{"formula": "Zn8HgCdSe6Te4", "sg": "C2", "xc": "SevenNet-0 (machine-learned potential)", "v_t (polycrystal) [km/s]": 1.690, "θ_D from the mean sound velocity [K]": 188.2}
{"formula": "TaAlCo3Cu", "sg": "R3m", "xc": "EAM (force field)", "v_t (polycrystal) [km/s]": 2.476, "θ_D from the mean sound velocity [K]": 349.6}
{"formula": "MgYAgAu", "sg": "I4/mmm", "xc": "MACE-MPA-0 (machine-learned potential)", "v_t (polycrystal) [km/s]": 1.776, "θ_D from the mean sound velocity [K]": 214.1}
{"formula": "LuNiIn2 intermetallic", "sg": "Cmcm", "xc": "PBEsol", "v_t (polycrystal) [km/s]": 2.124, "θ_D from the mean sound velocity [K]": 262.7}
{"formula": "SnInLaCa3Ge4", "sg": "Pm", "xc": "SevenNet-l3i5 (machine-learned potential)", "v_t (polycrystal) [km/s]": 1.909, "θ_D from the mean sound velocity [K]": 217.5}
{"formula": "PbSnGa2Pt2Ba2Ge2", "sg": "C2", "xc": "PET-OMAD-S (machine-learned potential)", "v_t (polycrystal) [km/s]": 1.838, "θ_D from the mean sound velocity [K]": 214.1}
{"formula": "yttrium iron silicide (YFe6Si6)", "sg": "P6/mmm", "xc": "PBEsol", "v_t (polycrystal) [km/s]": 4.280, "θ_D from the mean sound velocity [K]": 614.9}
{"formula": "zirconium vanadium molybdenum germanide (Zr3VMo2Ge4)", "sg": "Amm2", "xc": "PET-OMat-S (machine-learned potential)", "v_t (polycrystal) [km/s]": 3.319, "θ_D from the mean sound velocity [K]": 425.2}